DFT results

Formula, System, Method, Remark, Initial-state oxygen 1s core-electron binding energy minus its mean value in the film without defects [eV], "O 1s binding energy shift in the initial-state approximation, relative to the same atom without the defect [eV]"
amorphous oxide of Ga and Zn in the atomic ratio 1:5, "O atom (bonded to 4 Zn; 3.72 Å from the defect) at an O vacancy holding one H (charge -1; as H on metal; the missing O was bonded to 1 Ga and 3 Zn; nearest metals Ga at 1.7 Å, Zn at 1.8 Å, Zn at 2.3 Å, Zn at 2.6 Å and Zn at 3.1 Å)", r²SCAN, "not checked against measurements; a learned potential made the glass; it may ionize in a larger cell; metals trap two of the electrons, and in HSE06 such forms are almost never as stable as charge +1; without the cell's charged background, about 0.2 eV higher per unit of positive charge; with the core hole its sign may differ", -0.17, -0.06
amorphous In-Ga-Zn oxide (In:Ga:Zn = 1:4:1), "O atom (bonded to 2 In and 1 Ga; to 2 In and 2 Ga without the defect; 2.75 Å from the defect) at an O vacancy holding two H (charge 0; as two H on metals; the missing O was bonded to 3 Ga; nearest metals Ga at 2.1 Å, Ga at 2.3 Å, Ga at 2.9 Å, Zn at 3.0 Å and Ga at 3.2 Å)", r²SCAN, not checked against measurements; a learned potential made the glass; includes a lasting rearrangement of the glass; with the core hole its sign may differ, -0.30, -0.12
amorphous oxide of In and Zn in the atomic ratio 5:1, "O atom (neighbours In at 2.06 Å (which has 6 O), In at 2.09 Å (5 O), In at 2.11 Å (6 O); 2.67 Å from the defect) at an O vacancy with one H 3.7 Å away (charge -1; as H on metal; the missing O was bonded to 3 In; the metals nearest to the vacant site are In at 1.9 Å, In at 2.0 Å, In at 2.4 Å, In at 2.7 Å and Zn at 4.0 Å)", r²SCAN, "not checked against measurements; a learned potential made the glass; the structure isn't a minimum in HSE06; it may ionize in a larger cell; metals trap two of the electrons, and in HSE06 such forms are almost never as stable as charge +1; without the cell's charged background, about 0.2 eV higher per unit of positive charge; with the core hole its sign may differ", -1.02, -0.70
amorphous oxide of In and Ga in the atomic ratio 1:5, "O atom (bonded to 3 Ga; 3.66 Å from the defect) at interstitial H (charge -1; as a hydroxyl; nearest metals Ga at 2.4 Å, In at 2.6 Å, Ga at 2.7 Å, Ga at 2.9 Å and Ga at 2.9 Å)", r²SCAN, "not checked against measurements; a learned potential made the glass; metals trap two of the electrons, and in HSE06 such forms are almost never as stable as charge +1; without the cell's charged background, about 0.2 eV higher per unit of positive charge; with the core hole its sign may differ", 0.26, -0.07
amorphous oxide of In and Zn in the atomic ratio 2:1, "O atom (of a hydroxyl; neighbours In at 2.11 Å (which has 5 O), In at 2.28 Å (6 O); H at 0.994 Å; 0.99 Å from the defect) at interstitial H (charge +1; as a hydroxyl; nearest metals Zn at 2.5 Å, In at 2.6 Å, In at 2.6 Å, Zn at 2.7 Å and In at 2.8 Å)", r²SCAN, "not checked against measurements; a learned potential made the glass; without the cell's charged background, about 0.2 eV higher per unit of positive charge; with the core hole its sign may differ", 0.49, 1.07
amorphous oxide of In and Zn in the atomic ratio 1:2, "O atom (bonded to 1 In and 3 Zn; 3.38 Å from the defect) at interstitial H (charge +1; as a hydroxyl; nearest metals Zn at 2.3 Å, Zn at 2.4 Å, Zn at 2.5 Å, In at 2.6 Å and Zn at 2.7 Å)", r²SCAN, "not checked against measurements; a learned potential made the glass; includes a lasting rearrangement of the glass; without the cell's charged background, about 0.2 eV higher per unit of positive charge; with the core hole its sign may differ", -0.11, -0.14
amorphous indium gallium zinc oxide with an atomic ratio of In:Ga:Zn = 2:1:3, "O atom (bonded to 2 In and 2 Zn; 2.50 Å from the defect) at an O vacancy holding two H (charge +2; as one H on metal and a hydroxyl; the missing O was bonded to 4 In; nearest metals In at 2.2 Å, In at 2.2 Å, In at 2.5 Å, Zn at 3.0 Å and In at 3.1 Å)", r²SCAN, "not checked against measurements; a learned potential made the glass; includes a lasting rearrangement of the glass; without the cell's charged background, about 0.2 eV higher per unit of positive charge; with the core hole its sign may differ", 0.16, 0.36
amorphous oxide of Ga and Zn in the atomic ratio 5:1, "O atom (bonded to 2 Ga and 1 Zn; 3.74 Å from the defect) at an O vacancy (charge +2; the missing O was bonded to 3 Ga; nearest metals Ga at 1.8 Å, Ga at 2.4 Å, Ga at 2.6 Å, Ga at 2.9 Å and Ga at 3.3 Å)", r²SCAN, "not checked against measurements; a learned potential made the glass; includes a lasting rearrangement of the glass; without the cell's charged background, about 0.2 eV higher per unit of positive charge; with the core hole its sign may differ", 0.31, 0.20
amorphous oxide of Ga and Zn in the atomic ratio 2:1, "O atom (bonded to 2 Ga and 1 Zn; 3.56 Å from the defect) at interstitial H (charge +1; as a hydroxyl; nearest metals Ga at 2.3 Å, Ga at 2.4 Å, Ga at 2.6 Å, Ga at 3.3 Å and Ga at 3.3 Å)", r²SCAN, "not checked against measurements; a learned potential made the glass; without the cell's charged background, about 0.2 eV higher per unit of positive charge; with the core hole its sign may differ", 0.45, 0.03
amorphous indium gallium zinc oxide with an atomic ratio of In:Ga:Zn = 1:3:6, "O atom (bonded to 1 In and 3 Zn; 3.44 Å from the defect) at interstitial H (charge -1; as H on metal; nearest metals Zn at 1.7 Å, Zn at 1.7 Å, Ga at 2.9 Å, Zn at 3.1 Å and Ga at 3.4 Å)", r²SCAN, "not checked against measurements; a learned potential made the glass; usually not the lowest form at this charge; without the cell's charged background, about 0.2 eV higher per unit of positive charge; with the core hole its sign may differ", -0.14, -0.05
amorphous indium gallium zinc oxide with an atomic ratio of In:Ga:Zn = 2:3:1, "O atom (bonded to 2 In, 1 Ga and 1 Zn; 2.90 Å from the defect) at interstitial H (charge -1; as H on metal; nearest metals In at 1.8 Å, Ga at 1.9 Å, In at 2.5 Å, Zn at 2.6 Å and In at 3.2 Å)", r²SCAN, "not checked against measurements; a learned potential made the glass; usually not the lowest form at this charge; without the cell's charged background, about 0.2 eV higher per unit of positive charge; with the core hole its sign may differ", 0.97, 0.15
amorphous oxide of In and Zn in the atomic ratio 1:1, "O atom (bonded to 2 In and 2 Zn; 3.26 Å from the defect) at interstitial H (charge -1; as H on metal; nearest metals Zn at 1.6 Å, In at 2.0 Å, Zn at 2.4 Å, Zn at 2.7 Å and Zn at 3.1 Å)", r²SCAN, "not checked against measurements; a learned potential made the glass; usually not the lowest form at this charge; includes a lasting rearrangement of the glass; without the cell's charged background, about 0.2 eV higher per unit of positive charge; with the core hole its sign may differ", 0.19, -0.13
amorphous indium gallium zinc oxide with an atomic ratio of In:Ga:Zn = 3:1:2, "O atom (bonded to 4 In; 3.21 Å from the defect) at interstitial H (charge +1; as a hydroxyl; nearest metals Zn at 2.5 Å, In at 2.5 Å, In at 2.8 Å, In at 2.9 Å and Ga at 2.9 Å)", r²SCAN, "not checked against measurements; a learned potential made the glass; without the cell's charged background, about 0.2 eV higher per unit of positive charge; with the core hole its sign may differ", 0.33, -0.06
amorphous indium gallium zinc oxide with an atomic ratio of In:Ga:Zn = 1:3:2, "O atom (bonded to 2 Ga and 2 Zn; 2.78 Å from the defect) at an O vacancy (charge 0; the missing O was bonded to 1 In and 2 Ga; nearest metals Ga at 1.8 Å, In at 1.8 Å, Ga at 2.8 Å, Ga at 3.3 Å and Zn at 3.3 Å)", r²SCAN, not checked against measurements; a learned potential made the glass; with the core hole its sign may differ, 0.16, -0.41
amorphous oxide of In and Ga in the atomic ratio 3:1, "O atom (bonded to 2 In and 2 Ga; 3.20 Å from the defect) at an O vacancy holding two H (charge 0; as two H on metals; the missing O was bonded to 3 In and 1 Ga; nearest metals In at 2.1 Å, Ga at 2.2 Å, In at 2.3 Å, In at 2.4 Å and In at 3.3 Å)", r²SCAN, not checked against measurements; a learned potential made the glass; with the core hole its sign may differ, -0.29, 0.10
amorphous InGaZnO4 of low density (4.75 g/cm³), "O atom (bonded to 2 Ga and 1 Zn; 2.95 Å from the defect) at an O vacancy with one H 4.1 Å away (charge +1; as H on metal; the missing O was bonded to 2 Ga and 1 Zn; the metals nearest to the vacant site are Zn at 2.0 Å, Ga at 2.5 Å, Ga at 3.3 Å, In at 3.6 Å and In at 3.7 Å)", r²SCAN, "not checked against measurements; a learned potential made the glass; includes a lasting rearrangement of the glass; without the cell's charged background, about 0.2 eV higher per unit of positive charge; with the core hole its sign may differ", 0.11, -0.15
amorphous oxide of Ga and Zn in the atomic ratio 1:1, "O atom (of a hydroxyl; neighbours Zn at 1.94 Å (which has 4 O), Zn at 2.05 Å (6 O); H at 0.975 Å; 0.97 Å from the defect) at interstitial H (charge -1; as a hydroxyl; nearest metals Zn at 2.2 Å, Zn at 2.5 Å, Ga at 2.7 Å, Ga at 2.8 Å and Ga at 3.0 Å)", r²SCAN, "not checked against measurements; a learned potential made the glass; metals trap two of the electrons; without the cell's charged background, about 0.2 eV higher per unit of positive charge; with the core hole its sign may differ", 0.03, -0.16
amorphous oxide of In and Zn in the atomic ratio 1:5, "O atom (bonded to 1 In and 3 Zn; 3.51 Å from the defect) at an O vacancy (charge +2; the missing O was bonded to 4 Zn; nearest metals Zn at 1.9 Å, Zn at 1.9 Å, Zn at 2.1 Å, Zn at 2.3 Å and Zn at 3.4 Å)", r²SCAN, "not checked against measurements; a learned potential made the glass; includes a lasting rearrangement of the glass; without the cell's charged background, about 0.2 eV higher per unit of positive charge; with the core hole its sign may differ", 0.69, 0.17
amorphous In-Ga-Zn oxide (In:Ga:Zn = 3:2:1), "O atom (bonded to 1 In and 2 Ga; 3.74 Å from the defect) at interstitial H (charge -1; as H on metal; nearest metals Zn at 1.7 Å, In at 2.0 Å, Ga at 3.0 Å, In at 3.3 Å and Zn at 3.4 Å)", r²SCAN, "not checked against measurements; a learned potential made the glass; usually not the lowest form at this charge; includes a lasting rearrangement of the glass; without the cell's charged background, about 0.2 eV higher per unit of positive charge; with the core hole its sign may differ", 0.52, 0.37
amorphous indium gallium zinc oxide with an atomic ratio of In:Ga:Zn = 2:1:2, "O atom (bonded to 2 In and 2 Zn; 3.59 Å from the defect) at an O vacancy holding one H (charge +1; as H on metal; the missing O was bonded to 3 In and 1 Zn; nearest metals In at 1.8 Å, Zn at 2.0 Å, In at 2.2 Å, Ga at 3.5 Å and Zn at 3.7 Å)", r²SCAN, "not checked against measurements; a learned potential made the glass; includes a lasting rearrangement of the glass; without the cell's charged background, about 0.2 eV higher per unit of positive charge; with the core hole its sign may differ", 0.12, -0.11
amorphous indium gallium zinc oxide with an atomic ratio of In:Ga:Zn = 1:2:1, "O atom (bonded to 1 Ga and 2 Zn; 3.50 Å from the defect) at an O vacancy holding one H (charge -1; as H on metal; the missing O was bonded to 1 In, 1 Ga and 1 Zn; nearest metals Ga at 1.8 Å, Zn at 2.1 Å, In at 2.6 Å, Zn at 3.0 Å and Ga at 3.2 Å)", r²SCAN, "not checked against measurements; a learned potential made the glass; it may ionize in a larger cell; metals trap two of the electrons, and in HSE06 such forms are almost never as stable as charge +1; without the cell's charged background, about 0.2 eV higher per unit of positive charge; with the core hole its sign may differ", -0.54, -0.05
amorphous oxide of Ga and Zn in the atomic ratio 1:2, "O atom (bonded to 4 Zn; 3.83 Å from the defect) at interstitial H (charge -1; as H on metal; nearest metals Zn at 1.6 Å, Zn at 1.6 Å, Ga at 3.0 Å, Zn at 3.5 Å and Zn at 3.6 Å)", r²SCAN, "not checked against measurements; a learned potential made the glass; usually not the lowest form at this charge; includes a lasting rearrangement of the glass; without the cell's charged background, about 0.2 eV higher per unit of positive charge; with the core hole its sign may differ", -0.45, -0.01
amorphous indium gallium zinc oxide with an atomic ratio of In:Ga:Zn = 3:1:1, "O atom (bonded to 3 In and 1 Zn; 3.55 Å from the defect) at an O vacancy (charge +2; the missing O was bonded to 4 In; nearest metals In at 2.2 Å, In at 2.4 Å, In at 2.5 Å, In at 2.8 Å and Zn at 3.3 Å)", r²SCAN, "not checked against measurements; a learned potential made the glass; includes a lasting rearrangement of the glass; without the cell's charged background, about 0.2 eV higher per unit of positive charge; with the core hole its sign may differ", 0.14, 0.06
amorphous indium gallium zinc oxide with an atomic ratio of In:Ga:Zn = 4:1:1, "O atom (neighbours In at 2.10 Å (which has 5 O), In at 2.15 Å (5 O), In at 2.18 Å (4 O); 2.34 Å from the defect) at an O vacancy with one H 3.6 Å away (charge -1; as H on metal; the missing O was bonded to 2 In, 1 Ga and 1 Zn; the metals nearest to the vacant site are Zn at 1.8 Å, In at 1.8 Å, Zn at 2.5 Å, In at 2.7 Å and In at 3.5 Å)", r²SCAN, "not checked against measurements; a learned potential made the glass; it may ionize in a larger cell; metals trap two of the electrons, and in HSE06 such forms are almost never as stable as charge +1; without the cell's charged background, about 0.2 eV higher per unit of positive charge; with the core hole its sign may differ", -0.51, -0.86